Calculated properties

the aqueous half-reaction [Co(C3H4N2)(H2O)5]³⁺ + e⁻ ⇌ [Co(C3H4N2)(H2O)5]²⁺ (ligand, in any protonation state: imidazole) was studied in r2SCAN-D4/SMD//B3LYP-D4 with 12 explicit outer waters (remark: the method's mean absolute error on like measurements is 0.30 V; a ligand is largely a radical, so the oxidation state is only formal; a species may have a lower form), where its standard reduction potential E° versus the standard hydrogen electrode equals 1.95 V.